Computed values

## CF2O/Pt(111) adsorption system
rev-vdW-DF2 results
adsorption-induced change in zero-point energy: 0.02 eV
q_Bader(ads): -0.03 e
adsorbate-induced work function change, one adsorbate per 1.29 nm²: -0.12 eV
maximum harmonic vibrational wavenumber of the adsorbate: 1873 cm-1

## Al(C2H5)2Cp adsorbed on Al/Cu-terminated η2-CuAl(001) (axes b < c < a)
rev-vdW-DF2 results
remark: an adsorbate's ring lies on the surface, and has nearly left its metal
adsorption-induced change in zero-point energy: -0.05 eV
q_Bader(ads): -1.49 e
adsorbate-induced work function change, one adsorbate per 1.48 nm²: -0.27 eV
maximum harmonic vibrational wavenumber of the adsorbate: 3077 cm-1

## SiH4 adsorbed on Si/Ti-terminated C54-TiSi2(131) (axes a < b < c)
rev-vdW-DF2 results
remark: some starts fell apart, so it may be short-lived
adsorption-induced change in zero-point energy: 0.03 eV
q_Bader(ads): -0.55 e
adsorbate-induced work function change, one adsorbate per 1.11 nm²: 0.19 eV
maximum harmonic vibrational wavenumber of the adsorbate: 2127 cm-1

## Al(dmap)I2 adsorbed on Al-terminated Ni2Al3(10-11), dmap: 1-dimethylamino-2-propoxide
rev-vdW-DF2 results
remark: some starts fell apart, so it may be short-lived
adsorption-induced change in zero-point energy: -0.01 eV
q_Bader(ads): -1.26 e
adsorbate-induced work function change, one adsorbate per 1.93 nm²: -0.73 eV
maximum harmonic vibrational wavenumber of the adsorbate: 3075 cm-1